Li2PbGeS3Se (Cm), -1% biaxial strain in the (010) plane by r2SCAN → energy relative to the unstrained cell 0.996 meV/atom, mean in-plane stress, positive in tension -0.743 GPa
wurtzite silicon carbide, +1.2% strain applied along the [1-100] axis by r2SCAN → energy relative to the unstrained cell 2.310 meV/atom, uniaxial stress, positive in tension 6.047 GPa